First-principles data

amorphous indium gallium zinc oxide with an atomic ratio of In:Ga:Zn = 1:3:6, O atom (bonded to 2 Ga and 1 Zn; 3.02 Å from the defect) at an O vacancy with one H 2.3 Å away (charge -1; as H on metal; the missing O was bonded to 1 Ga and 3 Zn; the metals nearest to the vacant site are Ga at 1.5 Å, Zn at 1.7 Å, Zn at 1.7 Å, Zn at 2.6 Å and In at 3.4 Å) by LAK on r2SCAN geometries (remark: such values missed their lab check; a learned potential made the glass; metals trap two of the electrons, and in HSE06 such forms are almost never as stable as charge +1) => ¹⁷O C_Q 4.34 MHz
In-Zn-O in the amorphous phase (In:Zn at. ratio 1:3), O atom (neighbours Zn at 1.92 Å (which has 4 O), Zn at 1.96 Å (3 O), In at 2.12 Å (5 O), Zn at 2.27 Å (3 O); 2.71 Å from the defect) at interstitial H (charge -1; as H on metal; nearest metals Zn at 1.6 Å, Zn at 1.7 Å, In at 3.0 Å, Zn at 3.0 Å and In at 3.1 Å) by HSE06 on r2SCAN geometries (remark: such values missed their lab check; a learned potential made the glass; the structure isn't a minimum in HSE06; usually not the lowest form at this charge) => ¹⁷O C_Q 3.81 MHz, electric-field-gradient (EFG) asymmetry η 0.54
glassy Ga2O3, O atom (bonded to 3 Ga; 2.90 Å from the defect) at an O vacancy (charge 0; the missing O was bonded to 3 Ga; nearest metals Ga at 1.4 Å, Ga at 1.7 Å, Ga at 2.3 Å, Ga at 3.3 Å and Ga at 3.4 Å) by LAK on r2SCAN geometries (remark: such values missed their lab check; a learned potential made the glass; includes a lasting rearrangement of the glass) => ¹⁷O C_Q 5.60 MHz
amorphous indium gallium zinc oxide with an atomic ratio of In:Ga:Zn = 1:4:1, O atom (bonded to 3 Ga; 2.23 Å from the defect) at interstitial H (charge +1; as a hydroxyl; nearest metals Ga at 2.4 Å, Ga at 2.4 Å, Zn at 2.4 Å, Ga at 2.8 Å and Zn at 3.1 Å) by HSE06 on r2SCAN geometries (remark: such values missed their lab check; a learned potential made the glass; the sign means little, as η is near 1) => ¹⁷O C_Q -3.93 MHz
amorphous In-Ga-Zn oxide (In:Ga:Zn = 2:1:3), O atom (bonded to 1 In and 3 Zn; 2.47 Å from the defect) at an O vacancy holding one H (charge +1; as H on metal; the missing O was bonded to 1 Ga and 2 Zn; nearest metals Ga at 1.8 Å, Zn at 1.9 Å, Zn at 2.1 Å, Zn at 2.9 Å and Ga at 3.3 Å) by LAK on r2SCAN geometries (remark: such values missed their lab check; a learned potential made the glass) => ¹⁷O C_Q 1.52 MHz
In-Zn-O in the amorphous phase (In:Zn at. ratio 1:1), O atom (bonded to 3 In and 1 Zn at 2.08 to 2.19 Å), quenched, defect-free, sample ID 7 by r2SCAN with semicore states (remark: such values missed their lab check; a learned potential made the glass) => ¹⁷O C_Q 3.37 MHz
glassy In2O3, O atom (bonded to 4 In; 3.14 Å from the defect) at an O vacancy with one H 2.5 Å away (charge -1; as H on metal; the missing O was bonded to 3 In; the metals nearest to the vacant site are In at 1.7 Å, In at 2.0 Å, In at 2.5 Å, In at 3.3 Å and In at 4.0 Å) by DFT (r2SCAN) (remark: such values missed their lab check; a learned potential made the glass; it may ionize in a larger cell; metals trap two of the electrons, and in HSE06 such forms are almost never as stable as charge +1) => ¹⁷O C_Q 1.57 MHz, electric-field-gradient (EFG) asymmetry η 0.61
amorphous indium gallium zinc oxide with an atomic ratio of In:Ga:Zn = 2:1:1, O atom (bonded to 1 In and 1 Ga at 1.81 to 2.08 Å), quenched, defect-free, sample ID 8 by r2SCAN with semicore states (remark: such values missed their lab check; a learned potential made the glass; the sign means little, as η is near 1) => ¹⁷O C_Q 4.16 MHz
amorphous indium gallium zinc oxide with an atomic ratio of In:Ga:Zn = 3:2:1, O atom (neighbours In at 2.06 Å (which has 6 O), In at 2.06 Å (6 O), In at 2.13 Å (6 O); 3.76 Å from the defect) at interstitial H (charge -1; as H on metal; nearest metals Ga at 1.5 Å, In at 2.3 Å, Ga at 3.4 Å, Ga at 3.7 Å and Zn at 3.8 Å) by DFT (r2SCAN) (remark: such values missed their lab check; a learned potential made the glass; usually not the lowest form at this charge; includes a lasting rearrangement of the glass) => ¹⁷O C_Q 4.34 MHz, electric-field-gradient (EFG) asymmetry η 0.46
In-Ga-O in the amorphous phase (In:Ga at. ratio 1:5), O atom (bonded to 2 In and 2 Ga at 1.91 to 2.33 Å), quenched, defect-free, sample ID 5 by LAK on r2SCAN geometries (remark: such values missed their lab check; a learned potential made the glass) => ¹⁷O C_Q 2.62 MHz
In-Zn-O in the amorphous phase (In:Zn at. ratio 2:1), O atom (bonded to 3 In; 3.99 Å from the defect) at an O vacancy (charge +2; the missing O was bonded to 3 In; nearest metals In at 2.0 Å, In at 2.3 Å, Zn at 3.3 Å, In at 3.3 Å and In at 3.6 Å) by HSE06 on r2SCAN geometries (remark: such values missed their lab check; a learned potential made the glass; the structure isn't a minimum in HSE06; includes a lasting rearrangement of the glass) => ¹⁷O C_Q 5.26 MHz
Ga-Zn-O in the amorphous phase (Ga:Zn at. ratio 1:2), O atom (bonded to 1 Ga and 3 Zn at 1.88 to 2.22 Å), quenched, defect-free, sample ID 6 by LAK on r2SCAN geometries (remark: such values missed their lab check; a learned potential made the glass) => ¹⁷O C_Q -2.56 MHz